Within PET-OMat-S+D3(BJ) (machine-learned potential), Zn5S3TeSe (P1) is found to have a cell volume per atom of 21.6 Å³ per atom. rhombohedral GaInO6Sc2 (R3) was studied in MACE-MPA-0 (machine-learned potential), where its cell volume per atom equals 11.8 Å³ per atom.